Computed values

PBEsol on r2SCAN geometries run on cubic nickel disilicide (NiSi2) (Fm-3m, no. 225), dissolved Au, chemical potentials bounded by the elemental phases or spontaneous vacancy formation, competing compounds not considered (remark: the same calculation in r2SCAN missed its lab check) finished: equilibrium activation energy for diffusion by the Si vacancy mechanism, relative to its most stable site (Ni-rich limit) = 1.61 eV, Q (V_Si mechanism, equilibrium, Si-rich, from the most stable site) = 2.29 eV
DFT (r2SCAN) run on hexagonal niobium disilicide (NbSi2) (P6222, no. 180), dissolved Be, chemical potentials bounded by the elemental phases or spontaneous vacancy formation, competing compounds not considered (remark: this method missed its lab check) finished: equilibrium activation energy for diffusion by the Si vacancy mechanism, relative to its most stable site (Nb-rich limit) = 2.58 eV, Q (V_Si mechanism, equilibrium, Si-rich, from the most stable site) = 3.38 eV
DFT (r2SCAN) run on orthorhombic titanium monosilicide (TiSi) (Pnma, no. 62), dissolved Sn, chemical potentials bounded by the elemental phases or spontaneous vacancy formation, competing compounds not considered (remark: this method missed its lab check) finished: equilibrium activation energy for diffusion by the Si vacancy mechanism, relative to its most stable site (Ti-rich limit) = 4.25 eV, Q (V_Si mechanism, equilibrium, Si-rich, from the most stable site) = 5.86 eV